Within RPBE, ordered Mg₀.₅Zn₀.₅O (P4/mmm) is found to have a highest zone-centre vibration of the computed cell of 481.6 cm⁻¹ and an energy of mixing from MgO and ZnO in the Fm-3m structure of -11.98 meV/atom.
Within r2SCAN meta-GGA, oxygen at the fluorine position in rocksalt LiF (1 in 27) is found to have a substitution energy of 5.0 eV.